Simulation summary

formula  case  method  remark  result
InGaZnO4 in the amorphous state  In atom (bonded to 5 O; 2.80 Å from the defect) at an O vacancy holding two H (charge +2; as one H on metal and a hydroxyl; the missing O was bonded to 1 In and 2 Ga; nearest metals Ga at 1.9 Å, Ga at 2.1 Å, In at 2.3 Å, Zn at 2.9 Å and Zn at 3.1 Å)  r2SCAN  such values missed their lab check, which had only other elements; a learned potential made the glass; includes a lasting rearrangement of the glass  quadrupole coupling C_Q of ¹¹⁵In -256 MHz; field-gradient asymmetry η 0.66
In2O3 in the amorphous state  In atom (neighbours O at 2.02, 2.11, 2.16, 2.20 and 2.47 Å; nearest metal In at 3.12 Å; 2.2 Å from the defect) at an O vacancy (charge +2; the missing O was bonded to 4 In; nearest metals In at 2.2 Å, In at 2.5 Å, In at 2.9 Å, In at 3.0 Å and In at 3.6 Å)  HSE06 on r2SCAN geometries  such values missed their lab check, which had only other elements; a learned potential made the glass  quadrupole coupling C_Q of ¹¹⁵In -377 MHz; field-gradient asymmetry η 0.59
amorphous mixed oxide of indium, gallium and zinc in the atomic proportions 3:1:1  In atom (bonded to 5 O; to 6 O without the defect; 2.65 Å from the defect) at an O vacancy (charge +2; the missing O was bonded to 4 In; nearest metals In at 2.4 Å, Ga at 2.4 Å, In at 2.6 Å, In at 2.7 Å and In at 2.7 Å)  HSE06 on r2SCAN geometries  such values missed their lab check, which had only other elements; a learned potential made the glass; the structure isn't a minimum in HSE06  quadrupole coupling C_Q of ¹¹⁵In 216 MHz
amorphous mixed oxide of indium, gallium and zinc in the atomic proportions 2:1:1  In atom (bonded to 5 O at 2.03 to 2.34 Å), undefected host, quenched structure no. 6  r2SCAN with semicore states  such values missed their lab check, which had only other elements; a learned potential made the glass  quadrupole coupling C_Q of ¹¹⁵In -368 MHz